{"formula": "Ba2ZnAsBi", "sg": "P21/m", "case": "-1% biaxial strain in the (010) plane", "xc": "PBEsol", "remark": "doubtful: the gap is so narrow that the bands may be crossed or inverted", "computed band gap [eV]": 0.12}
{"formula": "tetragonal La3AuN3", "sg": "No. 123", "case": "+2.25% strain along [100], no Poisson relaxation", "xc": "HSE06", "computed band gap [eV]": 0.00}
{"formula": "cubic MgFe3O4", "sg": "No. 221", "case": "magnetic ordering: UUD", "xc": "PBEsol+SOC", "computed band gap [eV]": 0.00}
{"formula": "trigonal Pd4In3Sn3", "sg": "No. 156", "xc": "r2SCAN", "energy of formation [eV per atom]": -0.43}